DFT results

crystal, symmetry, system, method, remark, result
cadmoselite (cadmium selenide), -, "erbium replacing cadmium (Er_Cd), each chemical potential set to the energy per atom of the pure element", rev-vdW-DF2 with HSE06 band edges, the guest's 4f shell is frozen; not checked against measurements, formation energy with Fermi level in mid gap -2.60 eV; most stable charge with Fermi level in mid gap 1 e
"Hf(NMe2)4 adsorbed on hydroxylated tetragonal SrTiO3(001), SrO-ended, with 3.3 OH that bridge two Sr and 3.3 lattice OH per nm²", -, "coverage 0.83 per nm², intact", r2SCAN+rVV10, "the real surface's reconstruction is left out; the surface is metastable, as it has a lower form; a bond of the surface opens", deformation energy of the surface 1.22 eV; deformation energy of the adsorbate 2.83 eV; interaction energy of the deformed adsorbate and surface -6.11 eV; nonlocal dispersion term of the adsorption energy -1.09 eV
a-InGaZnO (In:Ga:Zn = 3:2:1), -, "O atom (bonded to 2 In and 2 Ga; 2.58 Å from the defect) at an O vacancy holding one H (charge +1; as H on metal; the missing O was bonded to 1 In, 2 Ga and 1 Zn; nearest metals Ga at 1.8 Å, In at 2.0 Å, Ga at 2.6 Å, Zn at 3.1 Å and Ga at 3.2 Å)", LAK on r2SCAN geometries, such values missed their lab check; a learned potential made the glass, quadrupole coupling C_Q of ¹⁷O 1.98 MHz
ferroelectric Pca2_1 Hf0.5Zr0.5O2(001) film sandwiched between Ta-terminated TaN(111) electrodes under short-circuit conditions, -, "8 cation planes thick, ordered alloy, rock-salt TaN strained to fit the film, abrupt single-domain model, polarization counted from cubic fluorite, with 1/2 O removed and 1/2 N added for each outermost cation at its top interface, polarized away from the top interface", r2SCAN+rVV10, not checked against measurements; an electrode reconstructed; an electrode reconstructed in the reference capacitor; includes any change in the interface's reconstruction, "energy change from the stoichiometric interface (relative to O2 and N2 at 0 K, uncorrected) 0.94 eV per O replaced"
rutile stannic oxide, -, "tantalum-vacancy pair (Ta_Sn–Vac_Sn), minimum-energy configuration at every charge state", DD-r2SCAN, the supercell may bias an open shell's anisotropy; not checked against measurements, "lowest principal value of the elastic dipole (positive if it expands the crystal) (charge -2, Fermi level at the valence band top) 1.9 eV; middle principal value of the elastic dipole (positive if it expands the crystal) (charge -2, Fermi level at the valence band top) 6.5 eV; highest principal value of the elastic dipole (positive if it expands the crystal) (charge -2, Fermi level at the valence band top) 14.9 eV"
wurtzite gallium(III) nitride, P63mc, "magnesium-manganese pair (Mg_Ga–Mn_Ga), charge -1, spin 2, about Cs symmetry, nucleus: Ga with 4 N at 1.95 to 1.96 Å, 3.17 Å from the atom with the most spin, mean of 2 alike", PBEsol on HSE06 geometries, -, quadrupole coupling eQVzz/h of ⁶⁹Ga 2.71 MHz; net spin on the atom (in its Voronoi cell) 0.006 electrons
amorphous indium gallium oxide with an atomic In:Ga ratio of 1:2, -, "Ga atom (bonded to 4 O; 3.84 Å from the defect) at interstitial H (charge +1; as a hydroxyl; nearest metals Ga at 2.3 Å, Ga at 2.4 Å, In at 2.5 Å, Ga at 3.0 Å and In at 3.0 Å)", LAK on r2SCAN geometries, such values missed their lab check; a learned potential made the glass, quadrupole coupling C_Q of ⁷¹Ga 14.3 MHz
added Mo atom in a-SiN:H (H content 20 at.%), -, "charge state 0, averaged over cells", PBEsol on r2SCAN geometries, "not checked against measurements; the glass is a bond-switching model; a lower path may be missing; the glass settles at the lowest site, which raises the barrier; may be too low, as a lower state was found", barrier to migrate 10 Å from its lowest site 3.37 eV
4H-silicon carbide, P63mc, "fluorine-titanium pair (F_C–Ti_Si), 4H polytype, charge 0, spin 1/2, on the hexagonal site of Si and the quasi-cubic site of C, about Cs symmetry, nucleus: Ti with 3 C at 1.99 to 2.08 Å and 1 F at 2.02 Å, part of the defect and with the most spin", DD-PBE0 on HSE06 geometries, -, net spin on the atom (in its Voronoi cell) 0.507 electrons
chlorinated rutile TiO2(110) surface with 2.6 terminal and 2.6 bridging Cl atoms per nm², -, "etch step *TiCl2 + *O + HF(g) + HF(g) → *TiCl2-F + *O-H + HF(g), where F is shared with Ti (HF splitting its H-F bond over TiCl2 and O, with a second HF as the proton's relay), Ti–O = 1.83/1.84/1.96/2.01 Å and Ti–Cl = 2.47/2.50 Å for one Ti of the site before the step, 1.15 nm² supercell", HSE06-D3(BJ)//r2SCAN+rVV10, not checked against measurements; a barrierless path may exist; a higher saddle may lie on the way; includes the strain of a crowded layer; other bonds change too; sensitive to the slab's thickness; the barrier may be largely the molecule's release from another site; the product isn't quite the equation's; the saddle covers only a later part of the step; the saddle covers only part of the step, reverse barrier (from the adsorbed products) 1.44 eV
zinc-blende Si0.5Ge0.5, F-43m, "tin-vacancy pair (Sn_Ge–Vac_Si), an ordered alloy, charge +1, spin 1/2, about Cs symmetry, nucleus: Sn with 3 Si at 2.68 to 2.71 Å, part of the defect, 3.21 Å from the atom with the most spin", r2SCAN on HSE06 geometries, sensitive to the k-mesh, net spin on the atom (in its Voronoi cell) -0.013 electrons
single Ta adatom at a type-A step edge (square microfacet) of Cu(111), -, -, r2SCAN+rVV10, "the adatom is metastable, as it's lower once it enters or rearranges the surface; functionals disagree on its spin", energy at the step's foot relative to the terrace -1.203 eV
Fe cluster with 6 atoms on Ti(0001), -, most stable of the structures adsorbed flat, PBEsol, includes a change of the slab's own moment; the program warned about an electronic state; the slab's magnetism may be an artefact; its magnetic state differs between methods, shortest Fe-Fe distance within the cluster 2.36 Å; shortest distance to a surface Ti atom 2.21 Å; net Hirshfeld spin moment on the cluster 9.3 μB; adhesion energy against the free cluster frozen in this shape (positive if bound) 19.68 eV
isolated tantalum adatom on the (111) surface of iridium subjected to 3% tensile biaxial strain, -, -, transition-state theory on RPBE with r2SCAN+rVV10's prefactor, not checked against measurements, rate per path of hopping in the easiest direction (25 °C) 800 s⁻¹; rate per path of hopping in the easiest direction (100 °C) 65000 s⁻¹; rate per path of hopping in the easiest direction (250 °C) 9.7e+06 s⁻¹; rate per path of hopping in the easiest direction (400 °C) 1.6e+08 s⁻¹
the reaction SiI3* → SiI2* + I* on Ni/Si-terminated NiSi(010) (axes b < a < c), -, -, r2SCAN+rVV10//rev-vdW-DF2, the same calculation in rev-vdW-DF2 missed its lab check; an adsorbate has partly split, activation barrier from the adsorbed reactant 0.11 eV
Ti72Al18O10 with an amorphous structure, -, "generated by the melt-quench method, ionic motion neglected", PBEsol + Kubo-Greenwood, the same calculation in r2SCAN missed its lab check on glasses; a learned potential made the glass, residual resistivity 190 μΩ cm
gas-phase abstraction reaction of Ti(CH3)Cl3 with SiCl3 to give Ti(CH3)Cl2 and SiCl4, -, -, r2SCAN-D4//ωB97X-D3(BJ), the same calculation in ωB97M-V missed its lab check on transition metals' reaction enthalpies, reaction enthalpy at 298 K -9.6 kJ/mol
near-interface carbon interstitial in SiO2/Si(001) model 2, -, "1.3 Å into the Si from interface 1, bonded to 3 Si at charge +1, bonded to 3 Si at charge -2, Fermi level at the VBM of Si, against graphite", HISS, one site in one model; includes a wider rearrangement of the stack; the defect moves or rebonds away from this site; not checked against measurements, formation energy (charge +1) 2.10 eV
CoSi2, Fm-3m, "Sc migration by the vacancy mechanism, starting from Sc on Co's site and a vacancy of Co, whose lowest pair has Sc moved to Si's site", r2SCAN, -, Bader charge of Sc (at the transition state) 1.45 e; magnetic moment of Sc (at the transition state) 0 μB; relaxation volume (at the transition state) 13.2 Å³; shortest Sc-Si distance (at the transition state) 2.53 Å; shortest Sc-Co distance (at the transition state) 2.57 Å
In in place of Al at the 180° domain wall on (21-30) in wurtzite AlN, -, "an IDB* with a kink every 2½ cells, whose step moves those kinks, charge 0, one defect per 123 Å² of wall", HSE06 on r2SCAN+rVV10 geometries, not checked against measurements, barrier for the wall to step through the defect (easier direction) 1.373 eV; barrier for the wall to step through the defect (harder direction) 1.383 eV; highest overall climb for the wall to pass the defect (easier direction) 1.668 eV; highest overall climb for the wall to pass the defect (harder direction) 1.680 eV; barrier for the same area of wall without the defect 1.497 eV
monoclinic hafnium dioxide, P21/c, "calcium-hydrogen pair (Ca_Hf–H_i), minimum-energy configuration at every charge state", DD-r2SCAN, not checked against measurements, "lowest principal value of the elastic dipole (positive if it expands the crystal) (charge -1, Fermi level at the valence band top) 6.6 eV; middle principal value of the elastic dipole (positive if it expands the crystal) (charge -1, Fermi level at the valence band top) 8.8 eV; highest principal value of the elastic dipole (positive if it expands the crystal) (charge -1, Fermi level at the valence band top) 17.9 eV"
single Sn atom adsorbed at the B step edge (triangular microfacet) of Ag(111), -, -, r2SCAN+rVV10, "this method missed its lab check on metal adatoms; the adatom is metastable, as it's lower once it enters or rearranges the surface", "adsorption energy at the step's foot, from the free atom (negative if bound) -3.878 eV"
aqueous cleavage of the Si-H bond of Si(OSiH3)(SiH3)2-H (a cluster model of silicon's native oxide) by acid hydrolysis with H3O⁺, -, "3 extra explicit H2O, [etchant] = 1 M, direct route, no adduct", B3LYP-D4/C-PCM, "this method missed its lab check; a structure keeps a stray imaginary mode; probably too high, as the hydronium must stay beside the bond", Gibbs energy rise at 25 °C (between the two points that set ωB97M-V's barrier) 133.9 kJ/mol
Si(110) with a single fluorine atom chemisorbed on each first-layer silicon atom, -, "etch step (*Si)(*SiF)2SiF + H2O(g) → (*Si)(*SiF)2Si(OH) + HF(g) (H2O replacing F), cell area 1.25 nm²", r2SCAN+rVV10, not checked against measurements; includes a rearrangement after desorption, desorption energy of the gaseous product -0.11 eV